With r²SCAN, we obtain for a Ga atom (bonded to 5 O at 1.87 to 2.07 Å) in InGaZnO₄ quenched into the amorphous state at 3 K ps⁻¹ (sample 4, generated by quenching, no defect introduced) (remark: such values missed their lab check; a learned potential made the glass) a ⁷¹Ga QCC (C_Q) of 8.0 MHz and a η (EFG) of 0.57.